| Formula | Space group | Theory | Magnetic moment per atom [μB/atom] |
|---|---|---|---|
| Sr₃CaFe₄O₈ | Pmmm | PBE+U | 0.00 |